orthorhombic Ba₂ScGaO₅ [Imma]; a learned potential, harmonic, on a structure that the potential relaxed and DFT didn't; lowest optical phonon at Γ (negative if imaginary) by a learned potential 75 cm⁻¹; highest phonon at Γ without the LO shift by a learned potential 838 cm⁻¹; lowest phonon among the waves that double the cell (negative if imaginary) by a learned potential 55 cm⁻¹; most imaginary phonon (negative, or 0 if there is none) by a learned potential 0 cm⁻¹; top of the phonon spectrum by a learned potential 847 cm⁻¹; mean phonon frequency by a learned potential 300 cm⁻¹
tetragonal BaTh₃Au₂ [P4/mmm]; PET-MAD, harmonic (on a structure that the potential relaxed and DFT didn't); lowest optical phonon at Γ (negative if imaginary) by a learned potential 38 cm⁻¹; highest phonon at Γ without the LO shift by a learned potential 109 cm⁻¹; lowest phonon among the waves that double the cell (negative if imaginary) by a learned potential -16 cm⁻¹; most imaginary phonon (negative, or 0 if there is none) by a learned potential -16 cm⁻¹; top of the phonon spectrum by a learned potential 109 cm⁻¹
tetragonal RbKNb₂N₄ [I4̄]; a learned potential, harmonic, on a structure that the potential relaxed and DFT didn't; lowest optical phonon at Γ (negative if imaginary) by a learned potential 77 cm⁻¹; highest phonon at Γ without the LO shift by a learned potential 1003 cm⁻¹; lowest phonon among the waves that double the cell (negative if imaginary) by a learned potential -23 cm⁻¹; most imaginary phonon (negative, or 0 if there is none) by a learned potential -23 cm⁻¹; top of the phonon spectrum by a learned potential 1003 cm⁻¹
monoclinic Sr₅Ni₃Ga₂O₁₄ [C2]; a learned potential, harmonic, on a structure that the potential relaxed and DFT didn't; lowest optical phonon at Γ (negative if imaginary) by a learned potential 60 cm⁻¹; highest phonon at Γ without the LO shift by a learned potential 773 cm⁻¹; lowest phonon among the waves that double the cell (negative if imaginary) by a learned potential 35 cm⁻¹; top of the phonon spectrum by a learned potential 780 cm⁻¹
Rb3MgH5 [Immm]; PET-MAD, harmonic (on a structure that the potential relaxed and DFT didn't); lowest optical phonon at Γ (negative if imaginary) by a learned potential 61 cm⁻¹; highest phonon at Γ without the LO shift by a learned potential 1101 cm⁻¹; lowest phonon among the waves that double the cell (negative if imaginary) by a learned potential 39 cm⁻¹; most imaginary phonon (negative, or 0 if there is none) by a learned potential 0 cm⁻¹; top of the phonon spectrum by a learned potential 1222 cm⁻¹; mean phonon frequency by a learned potential 475 cm⁻¹
monoclinic RbKZrO₃ [C2/m]; a learned potential, harmonic, on a structure that the potential relaxed and DFT didn't; lowest optical phonon at Γ (negative if imaginary) by a learned potential 54 cm⁻¹; highest phonon at Γ without the LO shift by a learned potential 603 cm⁻¹; lowest phonon among the waves that double the cell (negative if imaginary) by a learned potential 41 cm⁻¹; most imaginary phonon (negative, or 0 if there is none) by a learned potential 0 cm⁻¹; top of the phonon spectrum by a learned potential 612 cm⁻¹; mean phonon frequency by a learned potential 275 cm⁻¹
monoclinic NaLuO₂ [C2/m]; a learned potential, harmonic, on a structure that the potential relaxed and DFT didn't; lowest optical phonon at Γ (negative if imaginary) by a learned potential 77 cm⁻¹; highest phonon at Γ without the LO shift by a learned potential 601 cm⁻¹; lowest phonon among the waves that double the cell (negative if imaginary) by a learned potential 45 cm⁻¹; most imaginary phonon (negative, or 0 if there is none) by a learned potential 0 cm⁻¹; top of the phonon spectrum by a learned potential 603 cm⁻¹; mean phonon frequency by a learned potential 293 cm⁻¹
rhombohedral NaAgSc₂O₄ [R3̄m]; a learned potential, harmonic, on a structure that the potential relaxed and DFT didn't; lowest optical phonon at Γ (negative if imaginary) by a learned potential -10 cm⁻¹; highest phonon at Γ without the LO shift by a learned potential 641 cm⁻¹; lowest phonon among the waves that double the cell (negative if imaginary) by a learned potential -20 cm⁻¹; most imaginary phonon (negative, or 0 if there is none) by a learned potential -20 cm⁻¹; top of the phonon spectrum by a learned potential 685 cm⁻¹